Calculated properties

We ran r2SCAN+U on Mn₅NiO₁₂ in No. 65 and found that its maximum atomic magnetic moment μ_max is 2.52 Bohr magnetons, its net magnetization is 0.00 T and its E(lowest non-FM order) − E(FM) is -27 meV per magnetic atom.

We ran r2SCAN+rVV10 on SbAsSe₃(100) surface in No. 5 and found that its surface energy per unit area is 0.2 J/m².

We ran DFT (r2SCAN) on Cr₂O₄F in No. 85 and found that its mean atomic volume is 12 Å³ per atom.

We ran a photodiode's simulation (drift-diffusion, with HSE06's gap and AMSET on r2SCAN's bands) on Ga₂Lu₄O₉ in No. 14 (wavelength: 213, thickness: 1200, diameter: 40, bias: 3, gap: HSE06, bands: semilocal) and found that its photodiode cut-off frequency is 8.32 GHz, its quantum efficiency η at λ = 213 nm is 100 %, its efficiency-bandwidth product is 8.32 GHz and its saturation current density J_sat is 1608.4 A/cm².

When CoCdCs₂O₄ in No. 82 is calculated with r2SCAN+U, the mean atomic volume is 20 Å³ per atom.

When IrCoSc₂ in No. 225 is calculated with DFT (r2SCAN), the ρ_calc is 8.76 g cm⁻³, the signed distance to the hull of all other phases (positive above) is -27 meV per atom, the energy of cohesion is 5.72 eV/atom and the Fermi-level density of states is 0.27 per eV per atom.

When SnZnAsP in No. 24 is calculated with strained cells' stresses (r2SCAN), the P-wave modulus (AMSET input) is 120 GPa.

We ran a learned potential, on a structure that the potential relaxed and DFT didn't on Re₂VTa₃C in No. 227 and found that its MLIP-relaxed volume (no DFT relaxation) is 14.56 Å³ per atom, its E_f (MLIP energy and geometry, not DFT-relaxed) is -0.446 eV/atom and its ML-potential decomposition energy (negative if stable, structure relaxed by the potential and not by DFT) is 103 meV per atom.

We ran r2SCAN+rVV10 on SnSbSe₃ in No. 11 and found that its mean atomic volume is 27 Å³ per atom.

We ran a learned potential, on a structure that the potential relaxed and DFT didn't on Cu₂Pt₂Li in No. 194 and found that its MLIP-relaxed volume (no DFT relaxation) is 13.14 Å³ per atom, its E_f (MLIP energy and geometry, not DFT-relaxed) is -0.264 eV/atom and its ML-potential decomposition energy (negative if stable, structure relaxed by the potential and not by DFT) is 50 meV per atom.

When Be₄PdMg in No. 216 is calculated with DFT (r2SCAN), the ρ_calc is 4.48 g cm⁻³, the signed distance to the hull of all other phases (positive above) is -17 meV per atom, the energy of cohesion is 3.83 eV/atom and the Fermi-level density of states is 0.11 per eV per atom.

When the (010) surface of Hf5Zr2N2 in C2/m is calculated with DFT (r2SCAN), the surface energy per unit area is 1.7 J/m².

When ScAsO₄ in No. 65 is calculated with r2SCAN, Reuss's bound at 300 K, the r2SCAN Reuss-averaged bulk modulus at 300 K is 189.3 GPa.

We ran DFT (r2SCAN) on the (201) surface of PbGa4S4 in Pa-3 (remark: perhaps lowered by a distortion) and found that its surface energy per unit area is 0.6 J/m².

When alarsite (AlAsO₄) is calculated with TASK, the calculated direct–fundamental bandgap difference (TASK) is 0.05 eV.

When MoVBa₂O₆ in No. 225 is calculated with DFT (r2SCAN), the shear elastic modulus is 102 GPa and the Young's modulus E is 249 GPa.